DFT results

* freestanding (101)-oriented tetragonal Hf0.5Zr0.5O2 (P42/nmc) thin film with a thickness of 6 cation layers, indexed on a 3.6 × 3.6 × 5.2 Å cell, Hf and Zr in alternate planes, with 2 H2O taken up on each face, doped with 2 N for O and 1 O vacancy per 45 Å² cell, dopants in the middle layers: r2SCAN+rVV10 (remark: not checked against measurements) average number of cations bonded to N 4, average bond length d_avg at the N site 2.150 Å, avg. N partial charge (Bader) -1.71 e, min. N–N pair distance 2.76 Å, distance from the O vacancy to the nearest N atom 2.35 Å, change in bond vectors far from the dopant atoms (mean) 0.08 Å